Simulation summary

| compound | case | theory | remark | E(Si site, 2nd Si<sub>0.5</sub>Ge<sub>0.5</sub> atomic layer) − E(main interface site) [eV] | dopant energy on the Ge sublattice deep inside Si<sub>0.5</sub>Ge<sub>0.5</sub>, relative to the primary interface site [eV] | dopant energy on the Si sublattice deep inside Si<sub>0.5</sub>Ge<sub>0.5</sub>, relative to the primary interface site [eV] |
|---|---|---|---|---|---|---|
| aluminum occupying Ge or Si lattice sites at the interface of Si<sub>0.5</sub>Ge<sub>0.5</sub> on (111)-oriented silicon | 1.95×10¹⁴ per cm² | r²SCAN | the alloy is an ordered stand-in | 0.00 | -0.02 | -0.05 |